According to r2SCAN+rVV10, SrAgCl<sub>4</sub> (Pmmn, no. 59) has an interband ε2 (0.5 eV) of 0.97, an interband ε2 (0.75 eV) of 1.3, an interband ε2 (1 eV) of 2.4, an interband ε2 (1.25 eV) of 3.1, an interband ε2 (1.5 eV) of 2.8 and an interband ε2 (2 eV) of 1.7.

At the DFT (r2SCAN) level, Li3VO4·6H2O (R3) shows an elastic constant (C15) of 2.8 GPa.

According to DFT (r2SCAN), Hf<sub>4</sub>Fe<sub>4</sub>Si<sub>7</sub> (I4/mmm, no. 139) has a calculated band gap with spin-orbit coupling of 0.00 eV.

According to r2SCAN+rVV10, triclinic IrTe2 (P-1) has an elastic constant (C44) of 32.3 GPa, an elastic constant (C55) of 32.1 GPa, an elastic constant (C66) of 40.4 GPa, an elastic constant (C14) of -18.4 GPa, an elastic constant (C15) of -2.1 GPa and an elastic constant (C16) of -0.2 GPa.